Computed values

With PBEsol, we obtain for the V_Se× defect (site 4 of 4) in Zn₄MgSe₄Te (space group Cm, No. 8) (calculated in a cell of 30 atoms) a calculated widest gap near the Fermi level of 1.592 eV and a calculated gap between filled and empty levels of 1.592 eV.
With r2SCAN+rVV10, we obtain for a 2D sheet of HgPH₃ (space group P2₁/m, No. 11) (3L) a height between the outermost atoms of 16.57 Å and a mean spacing of the layers of 5.596 Å.
With HSE06, we obtain for a (010) slab of In₃Se₂S₂ (space group C2/m, No. 12) (t_film = 5.8 Å) a work function of 5.69 eV.
With r2SCAN, we obtain for YMg₂Sr (space group P4/mmm, No. 123) a density of states within about 0.4 eV of the Fermi level of 0.872 states/eV per atom.
With PBEsol+DMFT, we obtain for the Mn_Co defect (site 1 of 3) in Cu₄NiCo₃ (space group P3m1, No. 156) (16.7% Mn-doped) a largest lasting moment of a d shell in the paramagnet of 2.959 μB and a largest instantaneous moment of a d shell of 3.272 μB.
With r2SCAN+SOC, we obtain for the Al_Si defect (7-fold site) in AuPd₂Si₄ (space group R3̄m, No. 166) (substitution level 1/28) (remark: doubtful: it includes the strain energy of another functional's geometry) a substitution energy of -0.82 eV.
Calculations on the Ag_Zn defect (next to 4 S) in Zn₆S₅Se (space group C222, No. 21) (substitution level 1/12) with HSE06 (remark: doubtful: a missing or small moment may come from starting with too little spin, or none) yield a calculated widest gap near the Fermi level of 2.706 eV, a net spin moment of the cell of 0.000 μB and a largest spin moment on one atom of 0.000 μB.
Calculations on PdV₄Ta (space group Cmmm, No. 65) with MACE-MPA-0 (machine-learned potential) yield a bulk modulus of 154 GPa.
Calculations on the Br_S defect (next to 3 Sn) in SnHfS₂Se₂ (space group C2/m, No. 12) (substitution level 1/8) with LDA (remark: doubtful: it includes the strain energy of another functional's geometry) yield a substitution energy of -0.37 eV.
With r2SCAN+D3(BJ)-ATM, we obtain for the V_La× defect (site 1 of 2) in LuYLa₂O₆ (space group R3, No. 146) (30-atom supercell, referenced to the pure elements) a defect formation energy of 13.27 eV.
With PBEsol, we obtain for the V_Hf× defect (site 3 of 3) in TaZr₂Hf₃N₆ (space group P3m1, No. 156) (48-atom supercell, referenced to the pure elements) a defect formation energy of 2.88 eV.
Calculations on SnCu₃Pt₄ (space group I4/mmm, No. 139) with BEEF-vdW (remark: doubtful: it includes the strain energy of another functional's geometry) yield an energy of formation of -0.25 eV per atom.
With HSE06, we obtain for Na4In4As3P (space group P1) an elastic Debye temperature of 212.1 K.
Calculations on Mg₄SeSTe₂ (space group I4̄, No. 82) with r2SCAN yield a bulk modulus of 46 GPa.
Calculations on Hg₃SnSe₄ (space group Pmn2₁, No. 31) with SCAN+rVV10 (remark: doubtful: it includes the strain energy of another functional's geometry) yield an energy of formation of -0.13 eV per atom.
With PBEsol+DMFT, we obtain for the V_Y× defect (5-fold site) in FeY₂C₂ (space group C2/m, No. 12) (calculated in a cell of 30 atoms) a largest lasting moment of a d shell in the paramagnet of 0.936 μB and a largest instantaneous moment of a d shell of 1.958 μB.